zincblende tin carbide by PET-OMat-S (machine-learned potential) => volume 16.4 Å³/atom
AlBN2 [P-6m2], at 6 GPa by rVV10 => volume 11.0 Å³/atom
Bi4GaAlSb6 [Pm] by DFT (PBE) => volume 32.9 Å³/atom
Pt2CuAl5 [Pm] by DFT (PBEsol) => volume 14.6 Å³/atom
LaPd2As2 [I4/mmm] by DFT (PBE) => volume 19.9 Å³/atom
Cu4SiCO6 [C2], external pressure of 2 GPa by PET-OMat-S (machine-learned potential) => volume 14.0 Å³/atom
SrS2 (strontium disulfide) [I4/mmm] by r2SCAN meta-GGA => volume 26.7 Å³/atom
MgGa2GeN4 [Pmm2], +2% (001) biaxial strain by PET-MAD-S 1.6 (machine-learned potential) => volume 11.8 Å³/atom